Simulation summary

Formula & Symmetry & Theory & Calculated VBM–CBM gap [eV] \\
\hline
Ti2MoSe2Te4 & P3m1 & DFT-PBEsol & 0.00 \\
Li3SbO4 & C2/m & QSGW & 6.19 \\